DFT results

Task: estimate the DFT-HSE06 result for O3 Pd1 Zn2 (space group P4$_{2}$/mmc).
Answer: theoretical band gap 2.0 eV

Q: What does DFT-HSE06 give for LaCo4Sn3Sb9 (space group R3)?
A: The theoretical band gap is 0.4 eV.